Simulation summary

bixbyite In<sub>2</sub>O<sub>3</sub> in Ia-3, no. 206, Mg dopant on an In site (Mg<sub>In</sub>), charge +1, spin 1, on the In site with 6 O at a mean 2.19 Å, about C1 symmetry, nucleus: In with 6 O at 2.12 to 2.32 Å, 4.28 Å from the atom with the most spin
functional: PBEsol on HSE06 geometries
remark: a lower, rearranged state exists; the isotropic part lacks core polarization
isotropic ¹¹⁵In hyperfine coupling a: -58.7 MHz
axial ¹¹⁵In hyperfine coupling b (A∥ = a + 2b): 2.34 MHz

monoclinic InGaZnO<sub>4</sub> in P2/m, no. 10, defect pair of a Hf dopant on an In site and interstitial O (Hf<sub>In</sub>–O<sub>i</sub>), Ga and Zn ordered in rows, charge +2, spin 1/2, on the In site with 6 O at a mean 2.19 Å, about Cs symmetry, nucleus: In with 6 O at 2.16 to 2.24 Å, 4.76 Å from the atom with the most spin
functional: r2SCAN on HSE06 geometries
remark: the isotropic part lacks core polarization
isotropic ¹¹⁵In hyperfine coupling a: -11.9 MHz
axial ¹¹⁵In hyperfine coupling b (A∥ = a + 2b): 0.14 MHz